formula, space group, case, theory, remark, result
Mo₅Ta₃, Im3̄m, -, r2SCAN+rVV10, -, D(E) averaged from about 0.4 eV below to about 0.4 eV above EF 0.501 states/eV per atom
MoNbAs₂, Imm2, "(100) surface, 6.7 Å film", r²SCAN, doubtful: it includes the strain energy of another functional's geometry, surface energy per unit area 2.02 J m-2